Computed values

Compound & Space group & Case & Functional & Mean NN distance [Å] & Average distance from the Cu site to its 12 nearest neighbors [Å] \\
\hline
MoCu$_6$Al & No. 123 & on the lattice of MoNi6Al & r²SCAN & 2.490 & 2.517 \\